Calculated properties

crystal, space group, case, functional, remark, result
Ag3AuCu2Sn2, Pm, +1.5% biaxial strain in the (010) plane, DFT-PBEsol, -, maximum first-shell bond length around silver 3.239 angstrom; strain along the (010) plane normal -1.758 %
β-disilver telluride, -, +1.5% (001) biaxial strain, DFT-PBE, -, maximum first-shell bond length around silver 3.234 angstrom; strain along the (001) plane normal -1.588 %
monoclinic AgAlSeTe, Cc, -3.6% (001) biaxial strain, DFT-PBE, -, maximum first-shell bond length around silver 2.766 angstrom; strain along the (001) plane normal 4.789 %
orthorhombic Ag5CuGaSn, Pmm2, pressure: 2.5 GPa, DFT-PBE, -, maximum first-shell bond length around silver 3.110 angstrom; relative volume change -2.689 %
monoclinic LiAgP2S6, C2, -0.5% (010) biaxial strain, DFT-PBEsol, -, maximum first-shell bond length around silver 2.590 angstrom; strain along the (010) plane normal 0.522 %
AgCu2Sn, Pmm2, -1.5% uniaxial strain along [001], DFT-PBEsol, -, maximum first-shell bond length around silver 2.971 angstrom; mean lateral strain ε_lat 0.556 %
triclinic Ag3VO4 (silver orthovanadate), P-1, +1% (001) biaxial strain, DFT (r2SCAN), -, maximum first-shell bond length around silver 2.387 angstrom; strain along the (001) plane normal -1.093 %
AgCu4As3S4, Pm, +0.75% biaxial strain in the (001) plane, DFT-PBE, -, maximum first-shell bond length around silver 2.787 angstrom; strain along the (001) plane normal -0.766 %
orthorhombic Ag3Cu3SnSb, Pmm2, pressure: 16 GPa, DFT-PBEsol, -, maximum first-shell bond length around silver 2.902 angstrom; relative volume change -10.46 %
Li2AgAlN2, Pmn21, at 12 GPa, DFT-PBE, -, maximum first-shell bond length around silver 2.906 angstrom; relative volume change -9.288 %
AgCrSeTe, R3m, at 2 GPa, DFT-PBEsol, doubtful, maximum first-shell bond length around silver 2.796 angstrom
triclinic Ag4TeO5, P-1, -, DFT-PBEsol, -, maximum first-shell bond length around silver 2.583 angstrom
monoclinic AgCuAl2, Cm, +0.8% uniaxial deformation along [001], DFT-PBE, -, maximum first-shell bond length around silver 3.000 angstrom; mean lateral strain ε_lat -0.319 %
monoclinic AgCu4Al5, C2/m, +1.2% uniaxial deformation along [010], DFT (r2SCAN), -, maximum first-shell bond length around silver 2.727 angstrom; mean lateral strain ε_lat -0.376 %
monoclinic Ag2As2S3Te3, Cm, +1% (001) biaxial strain, DFT-PBE, -, maximum first-shell bond length around silver 3.080 angstrom; strain along the (001) plane normal -0.739 %
orthorhombic AuAg2Bi2, Cmce, +2.4% (100) biaxial strain, DFT (r2SCAN), -, maximum first-shell bond length around silver 3.080 angstrom; strain along the (100) plane normal -3.206 %